Computed values

RPA@r2SCAN run on Ge1 Li1 N1 O1 (space group Pmmn, no. 59) finished: formation energy = -1.14 eV per atom
r2SCAN run on HfAg2 (space group P4/nmm) finished: cell parameter a = 3.162 Å, unit cell dimension c = 11.36 Å, density ρ = 11.53 g/cm^3, mean nearest-neighbor separation = 2.899 Å, shortest center-to-vertex distance in the Ag coordination polyhedron = 2.851 Å, distance from silver to the furthest atom in its first coordination sphere = 3.541 Å
DD-r2SCANH run on Cd1 Mg2 O4 Zn1 (space group Cm, no. 8) finished: computed band gap E_g = 4.16 eV
v2-sregTM run on platinum (space group Fm-3m, no. 225) finished: DOS within ~0.4 eV of E_F = 1.541 states/eV per atom